La2NiSnS6 [C2/m] by r2SCAN+rVV10 => net moment 0.0 μB per atom
Sc7Pd3H8 [P63mc] by DFT (r2SCAN) => net moment 0.0 μB per atom